The (110) surface of Mg2SeTe (P4/mmm) (11.4 Å film) was studied in DFT-r2SCAN, where its E$_{surf}$ equals 0.23 J m-2. Within DFT-r2SCAN, the (110) surface of Au$_{5}$Cu$_{4}$Ge (P4/mmm, No. 123) (t$_{film}$ = 6.6 Å) is found to have an E$_{surf}$ of 1.04 J m-2. The (110) surface of YZrCo$_{2}$ (P4/mmm, No. 123) (t$_{film}$ = 9.0 Å) was studied in DFT-HSE06 (remark: doubtful: it includes the strain energy of another functional's geometry), where its E$_{surf}$ equals 3.24 J m-2. The (010) surface of SrLaAuSTe$_{2}$ (Cmcm, No. 63) (t$_{film}$ = 14.4 Å) was studied in DFT-r2SCAN, where its E$_{surf}$ equals 0.57 J m-2. Within DFT-PBEsol, the (11-20) surface of Zr$_{2}$GaC (R3m, No. 160) (t$_{film}$ = 4.9 Å) is found to have an E$_{surf}$ of 2.13 J m-2. The (100) surface of AgCd2AlO4 (I-42m) (10.1 Å film) was studied in DFT-PBEsol, where its E$_{surf}$ equals 1.19 J m-2. Within MACE-MPA-0 (machine-learned potential), the (001) surface of ScHfAg (Pnma, No. 62) (t$_{film}$ = 12.0 Å) is found to have an E$_{surf}$ of 2.04 J m-2. The (100) surface of ordered InP$_{0.5}$As$_{0.5}$ (Pmn2$_{1}$, No. 31) (t$_{film}$ = 10.6 Å) was studied in DFT (LDA) (remark: doubtful: it includes the strain energy of another functional's geometry), where its E$_{surf}$ equals 0.73 J m-2. The (101) surface of MgSc$_{5}$Ni$_{4}$ (P4/mmm, No. 123) (t$_{film}$ = 12.4 Å) was studied in DFT-r2SCAN, where its E$_{surf}$ equals 1.75 J m-2. The (10-10) surface of W$_{2}$Fe$_{3}$P (P6$_{3}$/mmc, No. 194) (t$_{film}$ = 4.1 Å) was studied in SevenNet-0 (machine-learned potential), where its E$_{surf}$ equals 2.91 J m-2. The (110) surface of Ti4RuAg (P4/mmm) (8.5 Å film) was studied in DFT-PBEsol, where its E$_{surf}$ equals 2.20 J m-2. Within MACE-MPA-0 (machine-learned potential), the (10-10) surface of La$_{3}$RhPt$_{2}$In$_{3}$ (P-62m, No. 189) (t$_{film}$ = 19.9 Å) is found to have an E$_{surf}$ of 0.91 J m-2.